First-principles data

r2SCAN-L run on HfTaN [#129] finished: density of states within about 0.4 eV of the Fermi energy = 0.439 states/eV per atom
GGA-PBEsol run on Zr₆IrSn₂ [#189], substitutional Pb on the Sn site, 1 out of 6 finished: density of states within about 0.4 eV of the Fermi energy = 0.996 states/eV per atom
HSE12s run on RuNi2Cu2Al5 [Amm2] finished: density of states within about 0.4 eV of the Fermi energy = 0.222 states/eV per atom
BEEF-vdW run on γ-TiCu finished: density of states within about 0.4 eV of the Fermi energy = 0.605 states/eV per atom